PBEsol+U predicts that YbOBr (ytterbium oxybromide) [P4/nmm, No. 129] has a wavenumber ν̃ of the most intense IR line of 387 cm-1, a highest infrared intensity among the vibrational modes of 1128 km/mol, a summed IR intensity ΣI_IR of 1471 km/mol and a highest infrared-active longitudinal optical mode frequency of 573 cm-1.